First-principles data

ZrO2 (Pca21), +1.5% shear strain between [010] and [100] by mBEEF (remark: doubtful) -> electron effective mass m* 1.37 m0
CsO2I (C2/c) by DFT (PBEsol) (remark: doubtful) -> electron effective mass m* 1.71 m0
CdSnGeO₅ (#15) by vdW-DF-cx -> electron effective mass m* 0.23 m0
CsKIn₂F₆ (#146), under biaxial strain of +2.4% in the (101̄0) plane by HLE17 (remark: doubtful) -> electron effective mass m* 0.82 m0
BaSr₂CaS₄ (#65), under biaxial strain of -2% in the (001) plane by PBEsol+D3 (remark: doubtful) -> electron effective mass m* 0.38 m0
Ba₂LaAcO₄Cl₂ (#38) by TASK (remark: doubtful) -> electron effective mass m* 1.00 m0
YScRh₂Te₂ (#115) by r2SCAN meta-GGA -> electron effective mass m* 0.25 m0
Ba2CdAs2 (Ibam), on the lattice of Ba2MgAs2 by GLLB-SC -> electron effective mass m* 0.58 m0
COTe (#160), at 2 gigapascals by optB88-vdW -> electron effective mass m* 0.82 m0
Sc2VAsO8 (I-4) by TASK -> electron effective mass m* 3.61 m0
Rb2CaMgSb2 (P-4m2), on the lattice of Rb2CaMgBi2 by r2SCAN meta-GGA -> electron effective mass m* 0.18 m0
Nb4Ir4Ga2BiSb (I-4) by DFT (PBEsol) (remark: doubtful) -> electron effective mass m* 0.24 m0
LiCu7O4 (C2/m) by DFT (PBEsol) -> electron effective mass m* 4.83 m0
γ-Si₃N₄ (#227), uniaxial strain ε = -1.6% along [110] by HSE06 hybrid DFT (remark: doubtful: the differences between the cells may be largely numerical noise or rounding) -> electron effective mass m* 0.37 m0 [measured: Si3N4 (amorphous): electron mass 0.5 m_e (film, approximate value)]
ZrICl (#1), P1 atomic arrangement by rVV10 (remark: doubtful) -> electron effective mass m* 0.63 m0
C₈Br₈O₂Te₂ (#2) by DFT (PBEsol) -> electron effective mass m* 8.81 m0